Computed values

- NbMnFeSn [F-43m]: PET-OMat-S (machine-learned potential) bulk modulus B 198 GPa
- Nb3Te4 [P63/m]: r²SCAN calculated energy gap 0.00 eV [experimental value: band gap = 0 eV (Nb3Te4 type, a metal, no gap)]
- YCuGe [P63mc]: HSE06 enthalpy of formation -0.80 eV per atom
- InGa2Al3Sb6 [P3m1]: PET-MAD-S 1.6+D3(BJ) (machine-learned potential) (remark: without LO-TO splitting) highest optical phonon frequency at Γ 326 cm^-1
- Fr2NbOF5 [I4mm], uniaxial strain ∥ [100]: -3%: MS1 calculated minimum direct energy gap 4.906 eV
- Ag2PbO2 [C2/c], ε_biax = -1.2% in the (010) plane: LDA calculated minimum direct energy gap 1.580 eV
- Ni5GeSi [P4/mmm]: TM DOS within ~0.2 eV of EF 0.274 states/eV per atom
- Nb3W5 [I-4m2]: PET-OMAD-S (machine-learned potential) atomic volume 16.3 A^3/atom
- FePt2Ni [P4/mmm]: r²SCAN mass per unit volume 15.48 g/cc, average distance from each atom to its closest neighbor 2.650 Å, a-axis lattice constant 3.860 Å, c-axis lattice parameter 3.632 Å, average distance from the Fe site to its 12 nearest neighbors 2.677 Å [experimental value: density = 15.39 g/cm³ (ferronickelplatinum, calculated from X-ray cell), a = 3.871, c = 3.635 Å (ferronickelplatinum)]
- Sc2RuNi [P4/mmm]: GGA-PBEsol DOS within ~0.2 eV of EF 0.413 states/eV per atom
- BaSrCa2As2O [I4mm], constrained to the BaSrCa2Sb2O lattice: MACE-MPA-0 (machine-learned potential) minimum optical phonon frequency ω_min at the Γ point (imaginary modes negative) 63.69 cm^-1
- PdNi2Ga [P4/mmm]: LAK DOS within ~0.2 eV of EF 0.487 states/eV per atom, Fermi velocity averaged over the Fermi surface 3.439 10⁵ m/s, spin polarization near EF -55.57 %, highest spin moment of any atom 0.567 μB
- LaCuAl5 [P4/mmm]: GGA-PBEsol bulk modulus B 77 GPa
- GeSi3 [P-6m2], -3% biaxial strain in the (0001) plane, other dimensions held: GFN1-xTB (tight binding) strain-induced change in total energy 27.80 meV/atom, half-trace of the in-plane stress tensor (compression negative) -7.073 GPa
- InGa2AuAs4 [Pmm2]: MACE-MPA-0 (machine-learned potential) enthalpy of formation -0.14 eV per atom
- SiP [C2/m], uniaxial strain ∥ [010]: +3%: r2SCAN+D3(BJ) a-axis lattice constant 15.40 Å, b-axis length 3.623 Å, c-axis lattice parameter 9.271 Å, mass per unit volume 2.378 g/cc, average distance from each atom to its closest neighbor 2.264 Å, d_min(P–first shell) 2.252 Å [experimental value: unstrained SiP (Cmc21): density = 2.4 g/cm³ (powder)]